Computed values

TASK run on O vacancy with added NH near the a-SiO₂/a-InGaZnO₄ interface, 0.3 Å from interface 1 on the amorphous SiO₂ side (remark: one site in one model; the passivant doesn't stay bonded at the defect; includes a wider rearrangement of the stack; an unsure charge correction; the same calculation in HSE06 missed its lab check) finished: +6/+3 CTL referenced to the VBM of amorphous InGaZnO₄ = 0.03 eV
TASK run on Zn on Hf's site near the interface of amorphous HfO2 on amorphous InGaZnO4, 1.3 Å into the amorphous HfO2 from interface 2, at a site bonded to 6 O (remark: one site in one model; a metastable level in HSE06; includes a wider rearrangement of the stack; involves a charge at which the stack's own anions bond to each other; the same calculation in HSE06 missed its lab check) finished: 0/-1 CTL referenced to the VBM of amorphous InGaZnO₄ = 1.37 eV
HSE06 run on nitrogen on the oxygen site near the interface of a-Al₂O₃ on a-InGaZnO₄, 2.7 Å from interface 2 in a-InGaZnO₄, coordinated by 1 Ga, 2 In and 1 Zn (remark: one site in one model; a metastable level; a nearby site is lower; a lower state of another sort isn't counted; includes a wider rearrangement of the stack; an unsure charge correction; this method missed its lab check) finished: +3/+2 CTL referenced to the VBM of amorphous InGaZnO₄ = 1.49 eV, E_C − E_t (+3/+2, a-InGaZnO₄) = 1.13 eV, +3/+2 CTL referenced to the VBM of amorphous Al₂O₃ = 1.39 eV, E_C − E_t (+3/+2, a-Al₂O₃) = 4.05 eV